DFT results

## ZrNbSe4 (P2/m), +3% uniaxial strain along [001], other dimensions held
r²SCAN+rVV10 results
electronic DOS in a window of about ±0.2 eV centered on the Fermi energy: 0.452 states/eV per atom
energy difference ΔE with respect to the unstrained lattice: 7.924 meV/atom
uniaxial stress (tension positive): 3.583 GPa

## Ir3Se2Te4 (C2/m)
r²SCAN results
electronic DOS in a window of about ±0.2 eV centered on the Fermi energy: 0.175 states/eV per atom